Simulation summary

Si(100)-(2×1), with one H on each dimer atom, reaction Si-H* + Al(OMe)3 → Si-Al(OMe)2* + MeOH (ligand exchange on a hydrogen-ended surface), 1.18 nm² cell by r²SCAN+rVV10 => d_Al–Si (newly formed bond, final state) 2.41 Å